Computed values

MgTiPd14 in P4/mmm by r2SCAN meta-GGA => volume 15 Å³/atom
SrMn4Cm3O12 in Pm by r2SCAN+U => volume 12 Å³/atom
magnesium protactinium plutonium oxide Mg2PaPuO8 in Cmmm by r2SCAN meta-GGA => volume 13 Å³/atom
K3Bi2ScS6 in C2/m by r2SCAN+rVV10 => volume 25 Å³/atom